A neutral Li interstitial in LiBaF3 (Pm-3m) (40-atom cell, from the pure elements) was studied in PBEsol, where its defect formation energy equals 3.56 eV.

A neutral O interstitial in Pd (Fm-3m) (27-atom cell, from the pure elements) was studied in AM05 (remark: doubtful: it includes the strain energy of another functional's geometry), where its defect formation energy equals 1.34 eV.

Within PBE, a neutral interstitial oxygen atom in AsGaInN (P3m1) (supercell size: 36 atoms, reference: pure elements) is found to have a defect formation energy of -0.55 eV.

Within PBEsol+D3, the neutral potassium vacancy in KO3RbSn2 (R-3m) (supercell size: 28 atoms, reference: pure elements) (remark: doubtful: it includes the strain energy of another functional's geometry) is found to have a defect formation energy of 3.19 eV.

The neutral nitrogen vacancy in chalcopyrite magnesium silicon nitride (supercell size: 32 atoms, reference: pure elements) was studied in PBE+D3 (remark: doubtful: it includes the strain energy of another functional's geometry), where its defect formation energy equals 5.44 eV.

Within r2SCAN+D3(BJ), neutral antisite gallium on the aluminum sublattice (site 3 of 5) in Al5GaN6 (Cm) (supercell size: 36 atoms, reference: pure elements) (remark: doubtful: it includes the strain energy of another functional's geometry) is found to have a defect formation energy of 1.94 eV.

Within r2SCAN, the neutral tin vacancy in GeO4Sn (P2/c) (supercell size: 24 atoms, reference: pure elements) is found to have a defect formation energy of 11.67 eV.

A neutral Al-on-In antisite in AlIn3P4 (P-43m) (32-atom cell, from the pure elements) was studied in SevenNet-l3i5+D3(BJ) (machine-learned potential), where its defect formation energy equals -0.75 eV.

Within PBE+D3(BJ), a neutral Te vacancy (next to 1 Bi and 2 Sb) in a sheet of Bi3SbSe2Te4 (20-atom cell, from the pure elements) (remark: doubtful: it includes the strain energy of another functional's geometry) is found to have a defect formation energy of 1.39 eV.

Within LDA, a neutral Zn vacancy (site 1 of 3) in CdZn3O4 (P3m1) (32-atom cell, from the pure elements) (remark: doubtful: it includes the strain energy of another functional's geometry) is found to have a defect formation energy of 5.61 eV.

Within PBE, the neutral silicon vacancy in AlSi2Y2 (C2/m) (supercell size: 35 atoms, reference: pure elements) is found to have a defect formation energy of 1.87 eV.

Within LAK, the neutral silicon vacancy (site 5 of 7) in C8Si7Sn (Pm) (supercell size: 32 atoms, reference: pure elements) (remark: doubtful: it includes the strain energy of another functional's geometry) is found to have a defect formation energy of 6.33 eV.